Calculated properties

Calculations on Sc2HfTaC4 (P2/m) with OFR2 yield a density of states within about 0.4 eV of the Fermi level of 0.327 states/eV per atom. With HSE06 hybrid DFT, we obtain for a neutral vacant Pt site (Va_{Pt}) (next to 3 Ni and 9 Pt) in Pt3Ni (P-6m2) (36-atom supercell) a density of states within about 0.4 eV of the Fermi level of 0.519 states/eV per atom, a spin polarisation near the Fermi level of 0.12 % and a largest spin moment on one atom of 1.428 μB. With HSE06 hybrid DFT, we obtain for a neutral C vacancy (site 4 of 8) in Ta4MoSi3C8 (P3m1) (48-atom cell) a density of states within about 0.4 eV of the Fermi level of 0.321 states/eV per atom. Calculations on a Se dopant on a N site (Se_{N}) (next to 3 Hf and 3 Zr) in Hf3Zr4TiN8 (R-3m) (sublattice concentration 1/16) with r2SCAN meta-GGA yield a density of states within about 0.4 eV of the Fermi level of 0.342 states/eV per atom. Calculations on a Pd dopant on a Cu site (Pd_{Cu}) in Co3Cu (P-6m2) (x_Pd = 12.5%) with BEEF-vdW yield a density of states within about 0.4 eV of the Fermi level of 0.927 states/eV per atom, a spin polarisation near the Fermi level of -65.31 %, a net spin moment of the cell of 39.27 μB and a largest spin moment on one atom of 1.690 μB. With MS2, we obtain for a W dopant on a Sn site (W_{Sn}) in fluorite-type PtSn2 (Fm-3m) (sublattice concentration 1/16) a density of states within about 0.4 eV of the Fermi level of 0.435 states/eV per atom. With HSE06 hybrid DFT, we obtain for Y3Cu2Al (P4/mmm) a density of states within about 0.4 eV of the Fermi level of 0.520 states/eV per atom. Calculations on a Cd dopant on a Pd site (Cd_{Pd}) (12-fold site) in LaPd8Cu4 (C2/m) (sublattice concentration 1/16) with HSE06 hybrid DFT yield a density of states within about 0.4 eV of the Fermi level of 0.246 states/eV per atom. Calculations on an Y dopant on a Ba site (Y_{Ba}) in BaCu (R-3m) (sublattice concentration 1/14) with r2SCAN+SOC yield a density of states within about 0.4 eV of the Fermi level of 0.784 states/eV per atom. Calculations on Zr substituting for Ti (next to 8 Ti and 4 Zn) in Ti4AuZn (P4/mmm) (1 in 16) with r2SCAN+SOC yield a density of states within about 0.4 eV of the Fermi level of 0.683 states/eV per atom. Calculations on Pt5PdSe12 (C2/m) with rVV10 yield a density of states within about 0.4 eV of the Fermi level of 0.296 states/eV per atom. With r2SCAN meta-GGA, we obtain for Pt5Al (C2/m) a density of states within about 0.4 eV of the Fermi level of 0.742 states/eV per atom. Calculations on Y4O2IBr3 (Cm) with rev-vdW-DF2 yield a density of states within about 0.4 eV of the Fermi level of 0.520 states/eV per atom and an energy of mixing from Y2OBr2 and Y2OI2 in the C2/m structure of 2.974 meV/atom. Calculations on Mg2ZnGa9 (P4/mmm) with HSE06 hybrid DFT yield a density of states within about 0.4 eV of the Fermi level of 0.310 states/eV per atom. Calculations on a Fe dopant on a Ta site (Fe_{Ta}) (site 2 of 2) in TaSe3 (P2_1/m) (sublattice concentration 1/8) with r2SCAN+rVV10 yield a density of states within about 0.4 eV of the Fermi level of 0.243 states/eV per atom, a spin polarisation near the Fermi level of 12.42 %, a net spin moment of the cell of 3.573 μB and a largest spin moment on one atom of 3.436 μB. With DFT (PBEsol), we obtain for neutral Co on the Mn site (Co_{Mn}) (site 2 of 2) in Mn6IrCo (P-6m2) (24-atom supercell) a density of states within about 0.4 eV of the Fermi level of 1.072 states/eV per atom. With DFT-LDA, we obtain for Ti3CN2 (Cmcm) a density of states within about 0.4 eV of the Fermi level of 0.354 states/eV per atom. With DFT (PBEsol), we obtain for a Sn dopant on a Ga site (Sn_{Ga}) in LaZrNi4Ga2 (P-6m2) (sublattice concentration 1/8) a density of states within about 0.4 eV of the Fermi level of 0.702 states/eV per atom. With HSE06 hybrid DFT, we obtain for a S dopant on a P site (S_{P}) in CaNi4AsP2 (P4/mmm) (sublattice concentration 1/8) a density of states within about 0.4 eV of the Fermi level of 0.356 states/eV per atom. With DFT-LDA, we obtain for BaCaPt2Ga2 (P-3m1) a density of states within about 0.4 eV of the Fermi level of 0.592 states/eV per atom. Calculations on a neutral vacant S site (Va_{S}) (next to 2 Sn and 1 W) in a sheet of TaW2SnS8 (36-atom supercell) with HSE12s yield a density of states within about 0.4 eV of the Fermi level of 0.121 states/eV per atom. With DFT (PBEsol), we obtain for Zr4AlN2 (Cmcm) a density of states within about 0.4 eV of the Fermi level of 0.412 states/eV per atom, a shear modulus (Hill average) of 98.47 GPa, a Young's modulus (Hill average) of 247.7 GPa and a Poisson's ratio (Hill average) of 0.258. Calculations on a neutral vacant Nb site (Va_{Nb}) (next to 8 Nb) in Nb3Rh (P4/mmm) (32-atom supercell) with r2SCAN meta-GGA yield a density of states within about 0.4 eV of the Fermi level of 0.878 states/eV per atom. Calculations on Ir substituting for Rh in ScHfRhCo (F-43m) (1 in 8) with r2SCAN meta-GGA yield a density of states within about 0.4 eV of the Fermi level of 0.395 states/eV per atom, a spin polarisation near the Fermi level of 50.65 %, a net spin moment of the cell of 8.258 μB and a largest spin moment on one atom of 1.444 μB.